Calculated properties

[DFT-r2SCAN] Pd2SrGe2 in I4/mmm, no. 139: lattice parameter a = 4.403 angstrom, lattice parameter c = 10.264 angstrom; vs lab value: a = 4.422, c = 10.131 Å (ThCr2Si2 type, polycrystal, powder X-ray diffraction)
[DFT-PBEsol] hexagonal wurtzite Al0.67Sc0.33N having Be on 18.8% of its cation sites and compensating vacancies on 6.25% of its N sites, zero external stress, random alloy modelled by one Al23Sc16Be9N45 SQS (remark: not checked against measurements): lattice parameter a = 3.309 angstrom, lattice constant c = 4.719 angstrom
[r2SCAN+rVV10] (11-20)-oriented 180° wall in Li0.841Na0.159NbO3 (R3c), the Y wall, one random arrangement of 220 sites: a-axis lattice parameter (single domain) = 5.185 angstrom, c-axis lattice constant of the single-domain state = 13.83 angstrom
[DFT-PBEsol] (Mg, Ti) co-doped layered hexagonal Al0.67Sc0.33N with 2.08% Mg and 2.08% Ti on the cation sites, layers held flat, zero external stress, random alloy modelled by one Al30Sc16TiMgN48 SQS (remark: not checked against measurements): lattice parameter a = 3.443 angstrom, lattice constant c = 4.273 angstrom
[DFT-PBEsol] AlN in the NaCl (B1) structure containing 12.5% zinc and 4.17% molybdenum on the metal sites, zero external stress, random alloy modelled by one Al40Zn6Mo2N48 SQS (remark: not checked against measurements): lattice parameter a = 4.099 angstrom
[DFT-PBEsol] rutile TiO2 with 2 Al for Ti and 1 O vacancy in 8 formula units, lowest arrangement found, (110) film at +1% biaxial strain, space group Cm, the ideal rutile cell's axes a ≤ b (remark: not checked against measurements): lattice parameter a = 4.556 angstrom, lattice parameter b = 4.556 angstrom, lattice parameter c = 2.978 angstrom, V/f.u. = 30.90 Å^3, largest deviation of α, β or γ from 90° = 1.0 deg
[r2SCAN+rVV10] rock salt AlN with Er on 25% of the cation sites, stress-free, one quasi-random Al36Er12N48 cell (remark: not checked against measurements): lattice parameter a = 4.311 angstrom
[r2SCAN+rVV10] polar orthorhombic (Pca21) Hf0.5Zr0.5O2 with Al on 6.25% of the cation sites and compensating vacancies on 1.56% of the O sites, (111) layer biaxially strained by -2%, one Hf15Zr15Al2O63 quasirandom cell, no configurational averaging (remark: not checked against measurements; the polar phase is strongly distorted): lattice parameter a = 5.217 angstrom, lattice constant b = 5.025 angstrom, lattice constant c = 5.044 angstrom
[RPBE] Al3Ru2 in I4/mmm, no. 139, isostructural with Os2Al3: lattice parameter a = 3.119 angstrom, lattice parameter c = 14.439 angstrom
[DFT-r2SCAN] PtCaAs in I4_1md, no. 109: lattice parameter a = 4.194 angstrom, lattice parameter c = 43.898 angstrom; vs lab value: a = 4.183, c = 43.711 Å
[DFT (LDA)] SrTiO3-based perovskite alloy with 1 La on the Sr sublattice and 1 Al on the Ti sublattice per 4 formula units, lowest arrangement found, (111) film at +2% biaxial strain, space group P1, pseudocubic axes a ≤ b ≤ c (remark: not checked against measurements; for one orientation of the dopants): lattice parameter a = 3.853 angstrom, lattice parameter b = 3.855 angstrom, lattice parameter c = 3.870 angstrom, V/f.u. = 57.45 Å^3, mean metal–anion–metal bridging angle between octahedra = 168.3 deg, largest deviation of α, β or γ from 90° = 1.4 deg
[DFT-PBEsol] wurtzite AlN with Mg on 16.7% of the cation sites and Si on 16.7% of the cation sites, (0001) film at +1% biaxial strain, one quasi-random Al32Mg8Si8N48 cell (remark: not checked against measurements): lattice parameter a = 3.157 angstrom, lattice constant c = 4.961 angstrom